Simulation summary

Crystal	System	Theory	Remark	Result
clean anatase TiO2(101)	C atom (in C4H12HfN2; bonded to 3 H and N; one of 4 alike) of the adsorbed product of the step Hf(NMe2)3* → Hf(NMe2)2* + NMe2* (earlier: Hf(NMe2)4 dissociates at its bond to NMe2), coverage 0.86 × 10¹⁴ cm⁻²	HSE06 ΔSCF on r²SCAN+rVV10 geometries	its lab check passed, but had no case like this; the product may have lower forms	EB(C 1s) (adsorbate-free surface E_vac = 0, calibrated to one experimental line) 290.56 eV
hydroxylated alpha-phase Al2O3 (0001) with 15.3 × 10¹⁴ bridging OH groups per cm²	C atom (bonded to 3 H and C; one of 6 alike) of intact adsorbed Al(OiPr)3, coverage 0.73 × 10¹⁴ cm⁻²	PBEsol ΔSCF on r²SCAN+rVV10 geometries	its lab check passed, but had no case like this	EB(C 1s) (adsorbate-free surface E_vac = 0, calibrated to one experimental line) 289.23 eV
Si(111)-2×2 with adatoms plus rest atoms, clean	C atom (in C5H7O2; bonded to 3 H and C; one of 2 alike) of reacted acetylacetone (enol) (split into C5H7O2 (on Si) and H (on Si)), coverage 0.65 × 10¹⁴ cm⁻²	r²SCAN ΔSCF on r²SCAN+rVV10 geometries	the real surface's full reconstruction is left out; other products may be lower; less sure, as electrons probably drifted into a level that the hole pulls down	EB(C 1s) (adsorbate-free surface E_vac = 0, calibrated to one experimental line) 290.19 eV
clean (110) surface of tantalum	C atom (in C2H4; bonded to 2 H and C, and to 2 Ta of the surface; one of 2 alike) of the adsorbed product of the step Et* → CH2=CH2* + H* (earlier: Et is adsorbed alone), coverage 0.81 × 10¹⁴ cm⁻²	r²SCAN ΔSCF on r²SCAN+rVV10 geometries	the product may have lower forms	EB(C 1s) (EF = 0, calibrated to one experimental line) 284.07 eV
clean (0001) surface of ruthenium	C atom (bonded to 3 H and C) of intact adsorbed BuPO3H2, coverage 0.63 × 10¹⁴ cm⁻²	PBEsol ΔSCF on r²SCAN+rVV10 geometries	its lab check passed, but had no case like this	EB(C 1s) (EF = 0, calibrated to one experimental line) 284.14 eV
hydroxylated β-Ga2O3(010), with 5.8 terminal OH and 5.8 bridging OH per nm²	C atom (in C4H10Ga; bonded to 2 H, C and Ga; C-C 1.54 Å, C-Ga 1.97 Å) of the adsorbed product of the step O-H* + GaEt3 → O-GaEt2* + C2H6, coverage 0.73 per nm²	HSE06 ΔSCF on r²SCAN+rVV10 geometries	its lab check passed, but had no case like this; the product may have lower forms	EB(C 1s) (adsorbate-free surface E_vac = 0, calibrated to one experimental line) 288.53 eV
hydroxylated wurtzite ZnO(0001), with 5.6 bridging OH per nm²	C atom (in C5H13InNO; bonded to 2 H and 2 C) of the adsorbed product of the step O-InMe(dmp)* + H2O → O-In(OH)(dmp)* + CH4 (earlier: InMe2(dmp) binds at O-H and loses Me as CH4; dmp = 3-dimethylaminopropyl), coverage 0.92 per nm²	HSE06 ΔSCF on r²SCAN+rVV10 geometries	its lab check passed, but had no case like this; the slab has an unscreened polarization field; the slab's own field lowers the top's lines by roughly 0.2 eV against the substrate's; the product may have lower forms	EB(C 1s) (adsorbate-free surface E_vac = 0, calibrated to one experimental line) 288.73 eV
buckled-dimer Si0.5Ge0.5(100)p(2×2) surface without adsorbates	C atom (in C2H5; bonded to 2 H and C, and to Si of the surface) of reacted ZnEt2 (split into C2H5Zn (on Ge) and C2H5 (on Si)), coverage 0.82 × 10¹⁴ cm⁻²	HSE06 ΔSCF on r²SCAN+rVV10 geometries	its lab check passed, but had no case like this; one random arrangement of the alloy; other products may be lower	EB(C 1s) (adsorbate-free surface E_vac = 0, calibrated to one experimental line) 288.85 eV